formula & space group & theory & remark & result \\
\hline
monoclinic SnHg₄Se₂Te₃ & Cm, no. 8 & PET-MAD-S 1.6 (machine-learned potential) & - & lowest ω_opt(Γ) (< 0 if imaginary) -37.01 cm-1 \\
NiAs-type nickel(II) telluride & - & GGA-PBEsol & without LO-TO splitting & maximum zone-center phonon frequency (no LO-TO splitting) 214 cm-1 \\